At the r2SCAN+U shifted to the HSE06 gap level, BaNiF4 (barium nickel tetrafluoride) in #36 shows an onset of direct absorption at 1 per μm of 6.27 eV, a theoretical onset above band gap of 0.10 eV, an onset of direct absorption at 10 per μm of 6.67 eV, a direct absorption at 589 nm of 0.00 per μm and an efficiency of an ideal solar cell 0.5 μm thick by direct absorption of 0.0 %.